Si0.5Ge0.5(100)-(2×1):H with one H bonded to each dimer atom versus amorphous SiO2 with 4.1 OH per square nanometre, initial uptake of bis(cyclopentadienyl)ruthenium with no inhibitor, precursor pressure of 10 Pa by transition-state theory on rev-vdW-DF2//r²SCAN+rVV10 (no better than guessing on published processes) (remark: this method missed its lab check on sticking probabilities; first steps on ideal surfaces, not a film's selectivity; one patch of a glass that a learned potential made; the slab has a lower form; this approach missed its lab check on selectivity) → log10[R(H/SiGe)/R(SiO2)] at T = 150 °C 0.2, log10[R(H/SiGe)/R(SiO2)] at T = 250 °C -0.6, log10[R(H/SiGe)/R(SiO2)] at T = 350 °C -1.1